First-principles data

HSE06 + transition-state theory with r2SCAN prefactors gives a H2 molecule at an interstitial site in amorphous InGaZnO with an In:Ga:Zn ratio of 4:2:3 (mean of void-adjacent sites) (remark: a learned potential made the glass; not checked against measurements) a log10 hop frequency per second over the lowest barrier taking H2 to one H bonded to a metal plus a hydroxyl, charge 0, 100 °C of 7.1, a log10 hop frequency per second over the lowest barrier taking H2 to one H bonded to a metal plus a hydroxyl, charge 0, 250 °C of 8.6 and a log10 hop frequency per second over the lowest barrier taking H2 to one H bonded to a metal plus a hydroxyl, charge 0, 400 °C of 9.4.

DFT (r2SCAN) predicts that the recoil ejection of F from the surface of initially clean Si(100)-p(2×2) (asymmetric dimers) with 3.4 F/nm² added (F recoil perpendicular to and away from the surface, outermost site, 1 F–Si surface bond, cell area 1.18 nm², 0 K) (remark: on a coarse k-mesh that may miss the band edges) has a computed energy gap of the slab prior to the recoil event of 0.75 eV.

DFT-PBEsol gives the Σ67 (776)[1-10] symmetric tilt grain boundary in bcc W (remark: not checked against measurements) a work of separation (W_sep) of 5.28 J/m^2.

DFT (r2SCAN) gives interstitial O at the coincidence interface of tetragonal MoSi2(110) with Ru(0001) (one solute atom per 1.24 nm², matched at 7:19 surface cells, rotated by 4.2°, Ru strained by 1.6% and 1.3%) (remark: not checked against measurements; an idealized interface, with no sites tried inside the Ru) a segregation energy at the most stable site, relative to an interstitial site in bulk MoSi2 (negative = favourable) of -1.62 eV.